{"formula": "Y3Pd8In", "sg": "R3m, No. 160", "xc": "r2SCAN", "plasma energy [eV]": 2.99, "rms band velocity at the Fermi level [×10⁵ m/s]": 3.13, "ρλ [×10⁻¹⁶ Ω m²]": 19.0, "minimum plasma frequency [eV]": 2.60, "maximum plasma energy ħω_p [eV]": 3.17, "resistivity × MFP along the best axis [×10⁻¹⁶ Ω m²]": 17.1}
{"formula": "Cs2Li2NiF6", "sg": "C2/m, No. 12", "xc": "HSE06", "maximum absolute local magnetic moment on Ni (atomic-sphere integration) [Bohr magnetons]": 1.77}
{"formula": "Ra2PbThO6", "sg": "R-3, No. 148", "xc": "r2SCAN", "Pb 6s electron count per atom (filled states)": 1.0, "centroid of the occupied Pb 6s PDOS (E_VBM = 0) [eV]": -6.53, "Pb 6p electron count per atom (filled states)": 1.0, "centroid of the occupied Pb 6p PDOS (E_VBM = 0) [eV]": -3.09, "Th 6d electron count per atom (filled states)": 1.6, "centroid of the occupied Th 6d PDOS (E_VBM = 0) [eV]": -2.45}
{"formula": "AuCr(SO4)2", "sg": "C2/m, No. 12", "xc": "r²SCAN+U", "atomic volume [Å³/atom]": 14.2}
{"formula": "La2Co3NiSi4", "sg": "P-4m2, No. 115", "xc": "r2SCAN", "atomic volume [Å³/atom]": 16.3}
{"formula": "LiTlCl4", "sg": "C2/m, No. 12", "xc": "r²SCAN+rVV10", "slope of E_g versus pressure [meV/GPa]": -70.1, "calculated volume deformation potential of the band gap a_V [eV]": 1.23, "calculated dE_g^dir/d ln V [eV]": 1.41, "bulk modulus of elasticity [GPa]": 17.5}
{"formula": "SrRuAl11", "sg": "C2/m, No. 12", "xc": "r2SCAN", "Ru quadrupolar coupling constant C_Q (absolute value) [MHz]": 10.0, "highest Ru NQR frequency [MHz]": 2.78}
{"formula": "Sc2ZrSe4", "sg": "C2/m", "xc": "r2SCAN", "C11 [GPa]": 153, "C12 [GPa]": 48.7, "C13 [GPa]": 28.8, "C22 [GPa]": 118, "C23 [GPa]": 35.9, "C33 [GPa]": 116}